Simulation summary

At the r2SCAN level, Ag3AlIn2Te6 [#5] (remark: without LO-TO splitting) shows a highest Γ-point phonon frequency of 307 cm^-1.